| Crystal | Symmetry | System | Method | Result |
|---|---|---|---|---|
| orthorhombic TaWRh4Ni2 | Amm2, orthorhombic | 1/1 superlattice | DFT (r2SCAN) | W–neighbour distance averaged over the 12 closest atoms 2.678 Å |
| monoclinic MoWPt4Pd4 | P21/m, monoclinic | 2/2 superlattice | DFT (r2SCAN) | W–neighbour distance averaged over the 12 closest atoms 2.758 Å; Mo–neighbour distance averaged over the 12 closest atoms 2.761 Å |
| orthorhombic VWB4 | Pmmm, orthorhombic | 1/1 superlattice | DFT (r2SCAN) | W–neighbour distance averaged over the 12 closest atoms 2.357 Å |
| monoclinic MoWIr2Co4 | Cm, monoclinic | 2/2 superlattice | DFT (r2SCAN) | W–neighbour distance averaged over the 12 closest atoms 2.624 Å; Mo–neighbour distance averaged over the 12 closest atoms 2.625 Å |